Computed values

Crystal; Case; Functional; Remark; Result
clean Mo(110); "triisobutylaluminium adsorbed on a full inhibitor layer of aniline (bound by aniline → C6H6N* + ½ H2; 2.6 per nm²), less one molecule per cell,, 1.54 nm² periodic slab, gas held at 10 Pa"; transition-state theory on optB88-vdW//r²SCAN+rVV10; "not checked against measurements; with estimated vibrations"; log10 of the equilibrium fractional coverage by the intact molecule, ignoring reactions (250 °C) 0.0
amorphous HfO2 with 6.7 OH per nm²; "diethylzinc adsorbed on a full inhibitor layer of aniline (bound by aniline + OH* → C6H6N* + H2O; 4.2 per nm²), less one molecule per cell,, 1.19 nm² cell, gas at 10 Pa"; transition-state theory on r²SCAN+rVV10; "not checked against measurements; one patch of a glass that a learned potential made; with estimated vibrations"; log10 of the equilibrium fractional coverage by the intact molecule, ignoring reactions (250 °C) -6.1
clean W(110); "bis(ethylcyclopentadienyl)ruthenium adsorbed on a full inhibitor layer of aniline (bound by aniline → C6H6N* + ½ H2; 2.7 per nm²), less one molecule per cell,, 1.48 nm² periodic slab, gas held at 10 Pa"; transition-state theory on optB88-vdW//r²SCAN+rVV10; "not checked against measurements; with estimated vibrations"; log10 of the equilibrium fractional coverage by the intact molecule, ignoring reactions (250 °C) -3.8
model of the native oxide film on cobalt, wurtzite CoO(0001) with bridging OH at a surface density of 5.7 nm⁻²; "tetrakis(dimethylamido)hafnium adsorbed on a full inhibitor layer of butylphosphonic acid (bound by BuPO3H2 → PC4H10O3* + H*; 2.8 per nm²), less one molecule per cell,, 1.40 nm² periodic slab, gas held at 10 Pa"; transition-state theory on HSE06-D3(BJ)//r²SCAN+rVV10; "not checked against measurements; with estimated vibrations"; log10 of the equilibrium fractional coverage by the intact molecule, ignoring reactions (250 °C) -8.5
clean TiN(100); "tricarbonyl(1,3-cyclohexadiene)ruthenium adsorbed on a full inhibitor layer of trimethoxy(propyl)silane (bound by Si(nPr)(OMe)3 → SiC5H13O2* + CH3O*; 1.7 per nm²), less one molecule per cell,, 1.78 nm² periodic slab, gas held at 10 Pa"; transition-state theory on optB88-vdW//r²SCAN+rVV10; "not checked against measurements; with estimated vibrations"; log10 of the equilibrium fractional coverage by the intact molecule, ignoring reactions (250 °C) -5.5
clean Co(0001); "bis(cyclopentadienyl)cobalt adsorbed on a full inhibitor layer of butanethiol (bound by BuSH → C4H9S* + ½ H2; 6.1 per nm²), less one molecule per cell,, 1.47 nm² periodic slab, gas held at 10 Pa"; transition-state theory on r²SCAN+rVV10; "not checked against measurements; with estimated vibrations"; log10 of the equilibrium fractional coverage by the intact molecule, ignoring reactions (250 °C) -8.2
amorphous Si₃N₄ with 4.3×10¹⁴ cm⁻² NH₂ and 4.3×10¹⁴ cm⁻² NH; "(cyclopentadienyl)tris(dimethylamido)hafnium adsorbed on a full inhibitor layer of octylphosphonic acid (bound by OctPO3H2 + NH2* → PC8H18O3* + NH3; 4.3 per nm²), 1.16 nm² periodic slab, gas held at 10 Pa"; transition-state theory on ωB97M-V//r²SCAN+rVV10; "not checked against measurements; one patch of a glass that a learned potential made; the slab has a lower form; with estimated vibrations"; log10 of the equilibrium fractional coverage by the intact molecule, ignoring reactions (250 °C) -9.3
a-SiO₂ slab with 4.1 surface OH per nm²; "bis(ethylcyclopentadienyl)ruthenium adsorbed on a full inhibitor layer of phenylphosphonic acid (bound by PhPO3H2 + OH* → PC6H6O3* + H2O; 3.4 per nm²), less one molecule per cell,, 1.45 nm² periodic slab, gas held at 10 Pa"; transition-state theory on ωB97M-V//r²SCAN+rVV10; "not checked against measurements; one patch of a glass that a learned potential made; the slab has a lower form; with estimated vibrations"; log10 of the equilibrium fractional coverage by the intact molecule, ignoring reactions (250 °C) -6.7
Si(100)-(2×1), with one H on each dimer atom, carrying the product of Ru(dmbd)(CO)3 → Ru(dmbd)(CO)2* + CO; H2 adsorbed, 1.18 nm² periodic slab, gas held at 10 Pa; transition-state theory on r²SCAN+rVV10; not checked against measurements; log10 of the equilibrium fractional coverage by the intact molecule, ignoring reactions (250 °C) -7.6
Ru(0001)-(2×2)-O (0.25 ML, hcp sites); "bis(ethylcyclopentadienyl)ruthenium adsorbed on a full inhibitor layer of butanethiol (bound by BuSH → C4H9S* + ½ H2; 5.7 per nm²), less one molecule per cell,, 1.76 nm² periodic slab, gas held at 10 Pa"; transition-state theory on optB88-vdW//r²SCAN+rVV10; "not checked against measurements; the reference layer relaxed to a lower form; with estimated vibrations"; log10 of the equilibrium fractional coverage by the intact molecule, ignoring reactions (250 °C) -7.3
hydroxylated m-ZrO₂(1̄11) surface (4.5 bridging OH/nm²); (2,4-dimethylpentadienyl)(ethylcyclopentadienyl)ruthenium adsorbed, 1.33 nm² periodic slab, gas held at 10 Pa; transition-state theory on rev-vdW-DF2//r²SCAN+rVV10; not checked against measurements; log10 of the equilibrium fractional coverage by the intact molecule, ignoring reactions (250 °C) -6.9
bare Ir(111); tetrakis(dimethylamido)hafnium adsorbed, 1.02 nm² cell, gas at 10 Pa; transition-state theory on r²SCAN+rVV10; -; log10 of the equilibrium fractional coverage by the intact molecule, ignoring reactions (250 °C) 0.0
bare Cu(111); "tricarbonyl(trimethylenemethane)ruthenium adsorbed on a full inhibitor layer of isopropanol (bound by iPrOH → C3H7O* + ½ H2; 3.4 per nm²), 1.48 nm² cell, gas at 10 Pa"; transition-state theory on optB88-vdW//r²SCAN+rVV10; "not checked against measurements; with estimated vibrations"; log10 of the equilibrium fractional coverage by the intact molecule, ignoring reactions (250 °C) -8.0
clean Pt(111); "H2O adsorbed on a full inhibitor layer of pyridine (bound by pyridine → C5H4N* + ½ H2; 4.2 per nm²), 1.67 nm² periodic slab, gas held at 10 Pa"; transition-state theory on optB88-vdW//r²SCAN+rVV10; r2SCAN+rVV10 missed its lab check on layers' densities and losses; log10 of the equilibrium fractional coverage by the intact molecule, ignoring reactions (250 °C) -8.1
amorphous WO3 with 4.1 OH per nm² (a model of tungsten's native oxide), carrying the product of O-H* + Mo(MeCp)(CO)2(NO) → O-Mo(CO)2(NO)* + MeCpH; H2 adsorbed, 1.46 nm² periodic slab, gas held at 10 Pa; transition-state theory on HSE06-D3(BJ)//r²SCAN+rVV10; "not checked against measurements; includes a rearrangement of the surface; one patch of a glass that a learned potential made; the precursor's own reaction is doubtful"; log10 of the equilibrium fractional coverage by the intact molecule, ignoring reactions (250 °C) -7.0
clean TiC(100); "tricarbonyl(trimethylenemethane)ruthenium adsorbed on a full inhibitor layer of butanethiol (bound by BuSH → C4H9S* + H*; 2.5 per nm²), 1.21 nm² periodic slab, gas held at 10 Pa"; transition-state theory on r²SCAN+rVV10; "not checked against measurements; with estimated vibrations"; log10 of the equilibrium fractional coverage by the intact molecule, ignoring reactions (250 °C) -8.4
a-MoO₃ surface (4.1 OH nm⁻²) representing the native oxide of molybdenum; "H2 adsorbed on a full inhibitor layer of butanethiol (bound by BuSH + OH* → C4H9S* + H2O; 4.1 per nm²), 1.46 nm² periodic slab, gas held at 10 Pa"; transition-state theory on r²SCAN+rVV10; "this method missed its lab check on layers' densities and losses; one patch of a glass that a learned potential made"; log10 of the equilibrium fractional coverage by the intact molecule, ignoring reactions (250 °C) -7.8
clean Rh(111); "MoCl5 adsorbed on a full inhibitor layer of (dimethylamino)trimethylsilane (bound by SiMe3(NMe2) → SiC5H14N* + ½ H2; 2.0 per nm²), 0.99 nm² periodic slab, gas held at 10 Pa"; transition-state theory on rev-vdW-DF2//r²SCAN+rVV10; "not checked against measurements; its electronic state is in doubt; r2SCAN+rVV10's magnetism here may be an artefact; the inhibitors move aside, over an unknown barrier; with estimated vibrations"; log10 of the equilibrium fractional coverage by the intact molecule, ignoring reactions (400 °C) 0.0
2×1 reconstruction of the Si₀.₅Ge₀.₅ (100) surface terminated with one chlorine per dimerized atom; SiCl4 adsorbed, 1.22 nm² periodic slab, gas held at 10 Pa; transition-state theory on rev-vdW-DF2//r²SCAN+rVV10; "not checked against measurements; one random arrangement of the alloy"; log10 of the equilibrium fractional coverage by the intact molecule, ignoring reactions (250 °C) -10.0
amorphous TiO₂ at 4.1 OH·nm⁻² bearing the O-Ru(EtCp)* species left when Ru(EtCp)(NC4H4) reacts with O-H* and loses its pyrrolyl ligand as pyrrole; H2 adsorbed, 1.46 nm² periodic slab, gas held at 10 Pa; transition-state theory on r²SCAN+rVV10; "not checked against measurements; one patch of a glass that a learned potential made"; log10 of the equilibrium fractional coverage by the intact molecule, ignoring reactions (250 °C) -8.4
a-Al₂O₃ surface covered with fluorine at 7.2 atoms/nm²; "MoCl5 adsorbed on a full inhibitor layer of aniline (bound by aniline → aniline*; 0.9 per nm²), 1.11 nm² periodic slab, gas held at 10 Pa"; transition-state theory on rev-vdW-DF2//r²SCAN+rVV10; "not checked against measurements; one patch of a glass that a learned potential made; the slab has a lower form; with estimated vibrations"; log10 of the equilibrium fractional coverage by the intact molecule, ignoring reactions (400 °C) -9.2
(0001)-oriented hexagonal La₂O₃ with a hydroxyl-terminated surface carrying 10.0 OH sites per nm²; "MoCl5 adsorbed on a full inhibitor layer of aniline (bound by aniline + OH* → C6H6N* + H2O; 3.3 per nm²), 1.20 nm² periodic slab, gas held at 10 Pa"; transition-state theory on HSE06-D3(BJ)//r²SCAN+rVV10; "not checked against measurements; the adsorbed precursor is ionized, so this holds only at about one per cell; the slab has a lower form; the surface has many forms, and lower ones may exist; with estimated vibrations"; log10 of the equilibrium fractional coverage by the intact molecule, ignoring reactions (400 °C) -4.1